DFT results

With r2SCAN meta-GGA, we obtain for La4O4Se3 in Amm2, #38 a bulk modulus of 81 GPa. Calculations on NaScS2 in R-3m with r2SCAN meta-GGA yield a bulk modulus of 57 GPa. With r2SCAN meta-GGA, we obtain for Ba2(O2)F2 in C2/m a bulk modulus of 67 GPa. Calculations on Na2P2S6 in P2_1/m, #11 with r2SCAN meta-GGA yield a bulk modulus of 13 GPa. Calculations on MnHfGe in Pnma, #62 with r2SCAN meta-GGA yield a bulk modulus of 129 GPa. Calculations on Be2MgSe3 in Cmc2_1, #36 with r2SCAN meta-GGA yield a bulk modulus of 68 GPa. With r2SCAN meta-GGA, we obtain for PtFe8 in I4/mmm, #139 a bulk modulus of 192 GPa. With r2SCAN+U, we obtain for Ti4Cr2Ba2O13 in C2/m, #12 a bulk modulus of 142 GPa. Calculations on Mn2MgS4 in I4_1/amd, #141 with r2SCAN meta-GGA yield a bulk modulus of 65 GPa. With r2SCAN meta-GGA, we obtain for NiYP2 in I-4m2, #119 a bulk modulus of 128 GPa. With r2SCAN meta-GGA, we obtain for HgCdSeS in Cc a bulk modulus of 55 GPa. With r2SCAN meta-GGA, we obtain for FeSi2 in Fm-3m a bulk modulus of 150 GPa. Measurements on FeSi2 (Cmce) find a bulk modulus of 243.5 GPa. Calculations on Al2CoMn in P4/mmm, #123 with r2SCAN meta-GGA yield a bulk modulus of 119 GPa. Calculations on RhNiSr2 in P2_1/m, #11 with r2SCAN meta-GGA yield a bulk modulus of 43 GPa. With r2SCAN meta-GGA, we obtain for Mn2Rh in Cmcm a bulk modulus of 135 GPa. With r2SCAN meta-GGA, we obtain for GaRb3F6 in Fm-3m, #225 a bulk modulus of 40 GPa. Calculations on CoAl2O4 (cobalt aluminate) in Fd-3m, #227 with r2SCAN meta-GGA yield a bulk modulus of 212 GPa. With r2SCAN+rVV10, we obtain for AlGaMgS4 in I-4, #82 a bulk modulus of 46 GPa. With r2SCAN+U, we obtain for VAlO3 in R-3, #148 a bulk modulus of 240 GPa. With r2SCAN meta-GGA, we obtain for NaCl-type manganese telluride a bulk modulus of 56 GPa. In experiments on MnTe (P63/mmc), the bulk modulus is 54 GPa. Calculations on InSiTe3 in P-31m, #162 with r2SCAN+rVV10 yield a bulk modulus of 27 GPa. Calculations on Nb3N2 in Immm, #71 with r2SCAN meta-GGA yield a bulk modulus of 277 GPa. Calculations on Lu2Co2Cl in P63/mmc with r2SCAN meta-GGA yield a bulk modulus of 56 GPa. Calculations on quartz-type gallium phosphate with r2SCAN meta-GGA yield a bulk modulus of 42 GPa. Calculations on CrCo6Ga5 in Cmmm with r2SCAN meta-GGA yield a bulk modulus of 182 GPa. Calculations on Zn2GdBaGe2 in P6_3/mmc, #194 with r2SCAN meta-GGA yield a bulk modulus of 63 GPa. Calculations on VTiO3 in R-3, #148 with r2SCAN meta-GGA yield a bulk modulus of 205 GPa. Calculations on Hf2CoIn in C2/m with r2SCAN meta-GGA yield a bulk modulus of 113 GPa. Calculations on Cr4CaC4 in I4/m, #87 with r2SCAN meta-GGA yield a bulk modulus of 188 GPa. With r2SCAN+rVV10, we obtain for HIO3 in P212121 a bulk modulus of 29 GPa. Calculations on CNS2F5 in P-1 with r2SCAN+rVV10 yield a bulk modulus of 11 GPa. Calculations on Fe13Mn3 in Amm2, #38 with r2SCAN meta-GGA yield a bulk modulus of 133 GPa.